First-principles data

At the MACE-MPA-0 (machine-learned potential) level, a B$_{C}$ center (site 2 of 5) in 15R-silicon carbide (sublattice concentration 1/20) shows a substitution energy of 1.7 eV.
According to DFT-PBE, a Pb$_{Tl}$ center (site 2 of 3) in Tl$_{6}$Sb$_{5}$Bi [P-4m2] (sublattice concentration 1/12) has a substitution energy of 0.1 eV.
At the rSCAN level, a Br$_{S}$ center (8-fold site) in Cu$_{4}$KS$_{3}$ [P4/mmm] (sublattice concentration 1/12) (remark: doubtful: it includes the strain energy of another functional's geometry) shows a substitution energy of 0.0 eV.
At the DFT-PBE level, W substituting for Ta in Ta2NbAl9 [Fmmm] (1 in 6) shows a substitution energy of 0.8 eV.
At the PET-OMAD-S (machine-learned potential) level, a S$_{As}$ center in CuPt-ordered Ga$_{2}$AsSb [R3m] (sublattice concentration 1/7) shows a substitution energy of -0.2 eV.
At the LAK level, a Ge$_{Ga}$ center in Al$_{3}$GaN$_{4}$ [P3m1] (sublattice concentration 1/4) shows a substitution energy of 3.5 eV.
At the PET-OMat-S (machine-learned potential) level, an Au$_{Ni}$ center in Ni$_{2}$CoRuSi$_{8}$ [P4/mmm] (sublattice concentration 1/4) shows a substitution energy of 1.6 eV.
According to SevenNet-l3i5 (machine-learned potential), a S$_{F}$ center in fluorite calcium fluoride (sublattice concentration 1/16) (remark: doubtful) has a substitution energy of 6.6 eV.